| formula | space group | system | functional | remark | overall reaction energy per atom removed [eV] |
|---|---|---|---|---|---|
| periodic bulk crystal of YF3 | Pnma | etch reaction YF3(s) + HCl(g) → YF2Cl(g) + HF(g) | RPBE//r²SCAN+rVV10 | only r2SCAN+rVV10 has a lab check's verdict | 2.67 |
| β-ZrF4(100) with one added ZrF4 unit | - | reaction Zr* + 4 F* + 4 Al(CH3)3(g) → Zr(CH3)4(g) + 4 AlF(CH3)2(g) at the added Zr atom (originally bonded to 6 F), 1.54 nm² cell | RPBE//r²SCAN+rVV10 | r2SCAN+rVV10 missed its lab check on which materials etch | 1.33 |
| F-terminated bixbyite Y2O3(111) (3.1 F nm⁻²) | - | reaction Y* + 3 F* + 2 HCl(g) → Y vacancy + YFCl2(g) + 2 HF(g) at a top Y atom (originally bonded to 3 O and 3 F), surface unit cell of 1.94 nm² | ωB97M-V//r²SCAN+rVV10 | r2SCAN+rVV10 missed its lab check on which materials etch | 9.05 |
| ScF3(100) at its fivefold site | - | reaction Sc* + 3 F* + HBr(g) → Sc vacancy + ScF2Br(g) + HF(g) at a top Sc atom (originally bonded to 5 F), 1.62 nm² cell | r²SCAN+rVV10 | this method missed its lab check on which materials etch; the vacancy's form may be peculiar to r2SCAN+rVV10 | 5.47 |
| (01-12) InF3 | - | reaction In* + 3 F* + 3 SiBr4(g) → In vacancy + InBr3(g) + 3 SiFBr3(g) at a top In atom (originally bonded to 6 F), surface unit cell of 1.17 nm² | ωB97M-V//r²SCAN+rVV10 | r2SCAN+rVV10 missed its lab check on which materials etch | 0.73 |
| periodic bulk crystal of LiF | Fm-3m | etch reaction LiF(s) + 2 PMe3(g) → LiF(PMe3)2(g) | RPBE//r²SCAN+rVV10 | only r2SCAN+rVV10 has a lab check's verdict | 1.33 |
| periodic bulk crystal of CaF2 | Fm-3m | etch reaction CaF2(s) + 2 Hacac(g) → Ca(acac)2(g) + 2 HF(g) | r²SCAN+rVV10 | - | 3.45 |
| fluorinated (-111) surface of monoclinic HfO2 with 18.3 F atoms per nm² | - | reaction Hf* + 4 F* + Sn(acac)2(g) → Hf vacancy + HfF3(acac)(g) + SnF(acac)(g) at a top Hf atom (originally bonded to already come out onto the surface, 6.3 Å from its site, and has 6 F), reconstructed surface, 1.31 nm² cell | rev-vdW-DF2//r²SCAN+rVV10 | r2SCAN+rVV10 missed its lab check on which materials etch; the surface has many rebuilt forms, and lower ones may exist; the surface is metastable, as it has a lower form | 1.81 |
| fluorinated β-Ga2O3(010) with 11.6×10¹⁴ F/cm² | - | reaction Ga* + 3 F* + 2 CH3CN(g) → Ga vacancy + GaF3(CH3CN)2(g) at a top Ga atom (originally bonded to 3 F and 2 O), surface unit cell of 1.37 nm² | ωB97M-V//r²SCAN+rVV10 | not checked against measurements; the surface is metastable, as it has a lower form | 3.30 |
| periodic bulk crystal of Al2O3 | R-3c | etch reaction 1/2 Al2O3(s) + 3 Hacac(g) → Al(acac)3(g) + 1.5 H2O(g) | r²SCAN+rVV10 | - | -0.31 |
| F-terminated bixbyite In2O3(111) (3.4 F nm⁻²) | - | reaction In* + 3 F* + 2 Al(CH3)3(g) → In vacancy + InF(CH3)2(g) + 2 AlF(CH3)2(g) at a top In atom (originally bonded to 3 O and 3 F), surface unit cell of 1.78 nm² | r²SCAN+rVV10 | this method missed its lab check on which materials etch | 3.67 |
| non-crystalline AlOF | - | reaction Al* + 3 F* + 2 C2H6(g) → Al vacancy + AlF(C2H5)2(g) + 2 HF(g) at a top Al atom (originally bonded to 4 F and 2 O), reconstructed surface, 1.39 nm² cell | RPBE//r²SCAN+rVV10 | r2SCAN+rVV10 missed its lab check on which materials etch; one site of one small amorphous model | 6.84 |
| β-ZrF4(-111) | - | reaction Zr* + 4 F* + HBr(g) → Zr vacancy + ZrF3Br(g) + HF(g) at a top Zr atom (originally bonded to 6 F), 1.80 nm² cell | ωB97M-V//r²SCAN+rVV10 | r2SCAN+rVV10 missed its lab check on which materials etch | 2.95 |
| periodic bulk crystal of CuCl2 | C2/m | etch reaction CuCl2(s) + NH3(g) → CuCl2(NH3)(g) | r²SCAN+rVV10 | - | 0.67 |
| bulk NiCl2 | R-3m | etch reaction NiCl2(s) + 2 CH3CN(g) → NiCl2(CH3CN)2(g) | r²SCAN+rVV10 | another spin state is close in energy | 0.83 |
| non-crystalline AlF3 | - | reaction Al* + 3 F* + 3 HI(g) → Al vacancy + AlI3(g) + 3 HF(g) at a top Al atom (originally bonded to 5 F), surface unit cell of 1.39 nm² | rev-vdW-DF2//r²SCAN+rVV10 | r2SCAN+rVV10 missed its lab check on which materials etch; one site of one small amorphous model | 4.70 |
| periodic bulk crystal of HfF4 | C2/c | etch reaction HfF4(s) + HCOOH(g) → HfF3(HCOO)(g) + HF(g) | rev-vdW-DF2//r²SCAN+rVV10 | only r2SCAN+rVV10 has a lab check's verdict | 2.23 |
| adsorbate-free MgO(100) | - | reaction Mg* + 2 HCl(g) + 2 NH3(g) → Mg vacancy holding 2 H + MgCl2(NH3)2(g) at a top Mg atom (originally bonded to 5 O), surface unit cell of 1.41 nm² | HSE06-D3(BJ)//r²SCAN+rVV10 | not checked against measurements | -1.10 |
| periodic bulk crystal of MnCl2 | R-3m | etch reaction MnCl2(s) + 2 CH4(g) → Mn(CH3)2(g) + 2 HCl(g) | HSE06-D3(BJ)//r²SCAN+rVV10 | only r2SCAN+rVV10 has a lab check's verdict | 6.73 |
| adsorbate-free NiO(100) | - | reaction Ni* + 2 Hacnac(g) → Ni vacancy holding 2 H + Ni(acnac)2(g) (acnac = 4-iminopent-2-en-2-olate) at a top Ni atom (originally bonded to 5 O), surface unit cell of 1.38 nm² | HSE06-D3(BJ)//r²SCAN+rVV10 | r2SCAN+rVV10 missed its lab check on which materials etch | 0.11 |
| bulk Ru | P63/mmc | etch reaction Ru(s) + CO(g) → Ru(CO)(g) | rev-vdW-DF2//r²SCAN+rVV10 | only r2SCAN+rVV10 has a lab check's verdict | 4.38 |
| periodic bulk crystal of GaF3 | R-3c | etch reaction GaF3(s) + 2 HCOOH(g) → GaF(HCOO)2(g) + 2 HF(g) | ωB97M-V//r²SCAN+rVV10 | only r2SCAN+rVV10 has a lab check's verdict | 2.19 |
| fluorinated rutile SnO2(110) slab with 9.3 surface F per nm² | - | reaction Sn* + 4 F* + 2 HCl(g) → Sn vacancy + SnF2Cl2(g) + 2 HF(g) at a top Sn atom (originally bonded to 5 O and 1 F), surface unit cell of 1.29 nm² | ωB97M-V//r²SCAN+rVV10 | r2SCAN+rVV10 missed its lab check on which materials etch; sensitive to the slab's thickness | 5.14 |
| fluorinated w-ZnO(10-10) (11.9 F/nm²) | - | reaction Zn* + 2 F* + Hhfac(g) → Zn vacancy + ZnF(hfac)(g) + HF(g) at a top Zn atom (originally bonded to 4 F and 1 O), surface unit cell of 1.34 nm² | rev-vdW-DF2//r²SCAN+rVV10 | r2SCAN+rVV10 missed its lab check on which materials etch; the surface is metastable, as it has a lower form | 1.86 |
| fluorinated (-111) surface of monoclinic ZrO2 with 18.0 F atoms per nm² | - | reaction Zr* + 4 F* + 2 HBr(g) → Zr vacancy + ZrF2Br2(g) + 2 HF(g) at a top Zr atom (originally bonded to already come out onto the surface, 6.4 Å from its site, and has 6 F), reconstructed surface, 1.33 nm² cell | HSE06-D3(BJ)//r²SCAN+rVV10 | r2SCAN+rVV10 missed its lab check on which materials etch; the surface has many rebuilt forms, and lower ones may exist; the surface is metastable, as it has a lower form | 2.70 |
| periodic bulk crystal of AgCl | Fm-3m | etch reaction AgCl(s) + HNMe2(g) → Ag(NMe2)(g) + HCl(g) | ωB97M-V//r²SCAN+rVV10 | only r2SCAN+rVV10 has a lab check's verdict | 4.25 |
| SnF4(001) | - | reaction Sn* + 4 F* + 2 PMe3(g) → Sn vacancy + SnF4(PMe3)2(g) at a top Sn atom (originally bonded to 6 F), 1.65 nm² cell | rev-vdW-DF2//r²SCAN+rVV10 | not checked against measurements | 0.87 |
| (111) SrF2 | - | reaction Sr* + 2 F* + 2 Hacac(g) → Sr vacancy + Sr(acac)2(g) + 2 HF(g) at a top Sr atom (originally bonded to 7 F), surface unit cell of 1.29 nm² | r²SCAN+rVV10 | this method missed its lab check on which materials etch | 5.81 |
| (10-14) CoCl2 | - | reaction Co* + 2 Cl* + NH3(g) → Co vacancy + CoCl2(NH3)(g) at a top Co atom (originally bonded to 5 Cl), surface unit cell of 1.49 nm² | HSE06-D3(BJ)//r²SCAN+rVV10 | not checked against measurements | 1.82 |
| bulk MgCl2 | R-3m | etch reaction MgCl2(s) + 2 HI(g) → MgI2(g) + 2 HCl(g) | r²SCAN+rVV10 | - | 2.56 |
| (110) ZnF2 | - | reaction Zn* + 2 F* + H2(g) → Zn vacancy + ZnHF(g) + HF(g) at a top Zn atom (originally bonded to 5 F), surface unit cell of 1.65 nm² | HSE06-D3(BJ)//r²SCAN+rVV10 | r2SCAN+rVV10 missed its lab check on which materials etch | 3.74 |
| periodic bulk crystal of LaF3 | P-3c1 | etch reaction LaF3(s) + 2 HI(g) → LaFI2(g) + 2 HF(g) | rev-vdW-DF2//r²SCAN+rVV10 | only r2SCAN+rVV10 has a lab check's verdict | 4.21 |